Simulation summary

Within r²SCAN, the (11-2) surface of TiRe2FeAl2 [C2/m] is found to have a surface energy of 2.23 J/m2.
The (11-22) surface of Fe5Si3 [P63/mcm] was studied in r²SCAN, where its surface energy equals 1.92 J/m2.
Within r²SCAN, a Ba2RhH6(1 1 4) slab [I4/mmm] is found to have a surface energy of 0.56 J/m2.
Within r²SCAN, an AgBe2AlS4(1 0 3) slab [I-4] is found to have a surface energy of 0.62 J/m2.
Within r²SCAN, an YZn2(1 2 1) slab [Imma] is found to have a surface energy of 1.21 J/m2.
Within r²SCAN, a PbGe51(3-2-12) slab [R3] (remark: may be polar) is found to have a surface energy of 1.12 J/m2.
an Al2O3(1 0 0) slab [P21/c] was studied in r²SCAN, where its surface energy equals 1.58 J/m2. As measured, Al2O3 (phase not stated) has a mean surface energy of 0.905 J/m² (face).
a LaPt4Au(1 1 0) slab [F-43m] was studied in r²SCAN, where its surface energy equals 1.48 J/m2.
Within r²SCAN, a Ba2Cu2ThSe5(3 1 -1) slab [C2/m] is found to have a surface energy of 0.42 J/m2.
Within r²SCAN, a CuAl3PN5(1 3 1) slab [C2221] (remark: may be polar) is found to have a surface energy of 2.62 J/m2.
Within r²SCAN+U, a NiAl4GeO9(0 0 1) slab [Cc] (remark: may be polar) is found to have a surface energy of 1.81 J/m2.
The (100) surface of Hf3Zr3O10Se2 [Pc] was studied in r²SCAN, where its surface energy equals 0.04 J/m2.
Within r²SCAN, an Ag2GaBSe4(1 0 1) slab [I-4] is found to have a surface energy of 0.29 J/m2.
a NbCoSi(2 1 0) slab [Pnma] (nonmagnetic calculation) was studied in r²SCAN, where its surface energy equals 2.68 J/m2.
The (116) surface of Ta3Re4Al [I4/mmm] was studied in PBEsol, where its surface energy equals 3.35 J/m2.
Within r²SCAN, a PtSbAs(1 0 1) slab [Pnma] is found to have a surface energy of 0.77 J/m2.
Within r²SCAN, a Hf5MoN6(1 0 -1) slab [C2/m] is found to have a surface energy of 1.49 J/m2.
Within r²SCAN, a Ho15Ga29Sb(1 1 0) slab [Cm] is found to have a surface energy of 1.28 J/m2.
Within r²SCAN+rVV10, an AsS2(1 1 -1) slab [P21] is found to have a surface energy of 0.23 J/m2.
Within r²SCAN+rVV10, a Cs2HgCd2Te4(0 0 1) slab [Ibam] is found to have a surface energy of 0.28 J/m2.
Within r²SCAN, the (012) surface of Ca2GaTaO6 [P21/c] is found to have a surface energy of 1.55 J/m2.
Within r²SCAN, an YRh2(11-23) slab [P63/mmc] is found to have a surface energy of 1.94 J/m2.
The (40-1) surface of NbAs2 [C2/m] was studied in r²SCAN, where its surface energy equals 1.36 J/m2.
The (105) surface of K2NbO3F [I4mm] was studied in r²SCAN, where its surface energy equals 0.64 J/m2.
Within r²SCAN, the (10-12) surface of Os3B4 [P63/mmc] is found to have a surface energy of 3.17 J/m2.
Within r²SCAN+rVV10, a BaZrSb2(0 0 1) slab [I-42d] is found to have a surface energy of 0.47 J/m2.
Within r²SCAN, the (0 1 0) facet of huanzalaite (MgWO4) is found to have a surface energy of 0.66 J/m2.
Within r²SCAN, a Ba13Ta16O48(1 0 0) slab [Fm-3m] is found to have a surface energy of 1.18 J/m2.
a CsSrBr3(0 0 1) slab [Pnma] was studied in r²SCAN, where its surface energy equals 0.24 J/m2.
a FeNi24Ga4Ge3(1 0 0) slab [Pm-3m] was studied in r²SCAN, where its surface energy equals 2.21 J/m2.
Within r²SCAN+U, a Ca7Mn8Si17O48(1 -1 0) slab [P1] is found to have a surface energy of 0.85 J/m2.
The (001) surface of KLaTiO4 [P4/nmm] was studied in r²SCAN, where its surface energy equals 0.21 J/m2.